First-principles data

At the HSE06 level, Mg on In's site in bixbyite In2O3 [Ia-3] (charge +1, spin 1, on the In site with 6 O at a mean 2.19 Å, about C1 symmetry, nucleus: In with 5 O at 2.09 to 2.20 Å, 3.7 Å from the atom with the most spin) (remark: a lower, rearranged state exists; the isotropic part lacks core polarization) shows a Fermi contact hyperfine parameter a of ¹¹⁵In of -84.3 MHz and a ¹¹⁵In anisotropic HF coupling A_aniso (A∥ = A_iso + 2A_aniso) of 0.61 MHz.